First-principles data

TaNiGe2Si2 (space group F222, no. 22) by PET-OMat-S (machine-learned potential) => average volume per atom 14.9 Å3/atom
SnO2 (tin(IV) oxide) (space group Pccn, no. 56) by PBE+D3(BJ) => calculated E_g 0.58 eV [lab value: SnO2 (phase not stated): band gap 3.6 eV (macroscopic bulk)]
Nb3N5 (space group Cmcm, no. 63), +3.6% strain applied along the [100] axis by PBE => a-axis lattice constant 4.027 Å, unit-cell parameter b 10.17 Å, c lattice constant 10.24 Å, theoretical density 5.527 g/cm³, average nearest-neighbor distance 2.009 Å, min. N–1NN distance 1.930 Å
ordered Zn0.25Cd0.75Se (space group P-43m, no. 215) by r2SCAN => calculated minimum direct band gap 1.185 eV